DFT results

[GGA-PBEsol] MnVSi2 [P21], -3.6% uniaxial strain along [010], other dimensions held: mean nearest-neighbour distance = 2.287 angstrom, d_min(Si–first shell) = 2.218 angstrom, maximum distance from Si to its first-shell neighbors = 2.909 angstrom
[GGA-PBEsol] HgZn3S2Se2 [Cm], +1.5% uniaxial strain along [100]: calculated smallest valence-to-conduction band gap at the same k-point = 0.364 eV
[GGA-PBE] MnTe [Fm-3m], +0.5% biaxial strain in the (111) plane (remark: not the ground state): DOS at the Fermi level = 0.741 states/eV per atom, average electron speed at the Fermi level = 5.217 10⁵ m/s, spin polarisation in the vicinity of the Fermi level = -34.54 %, largest atomic spin magnetic moment = 4.017 Bohr magnetons, avg. in-plane stress (+ = tension) = 0.429 GPa; vs observed: unstrained MnTe (NiAs type, P63/mmc): ordered moment = 5 μB (for Mn)
[GGA-PBE] monoclinic Ti3SiO8 [C2/m] (remark: doubtful): electron effective mass = 0.95 m₀
[GGA-PBE] Ga3AlP4 [Pmm2], -3% uniaxial strain along [001]: electron effective mass = 0.32 m₀
[PBE+D3(BJ)] LuAgPF [R3m], at 2 GPa: cell volume per atom = 16.1 Å^3/atom
[GGA-PBEsol] tetragonal Sr2RuNbO6 [P4/mmm], uniaxially strained by +1% along [001]: DOS within ~0.2 eV of EF = 0.274 states/eV per atom, spin polarisation in the vicinity of the Fermi level = -15.64 %, largest atomic spin magnetic moment = 0.616 Bohr magnetons, total energy per atom referenced to zero strain = 0.884 meV per atom, axial stress under uniaxial loading (tensile positive) = 2.510 GPa
[GGA-PBE] rhombohedral Ni3SO6 [R3], (0001)-plane biaxial strain: +1.5% (remark: not the ground state): cell volume per atom = 9.7 Å^3/atom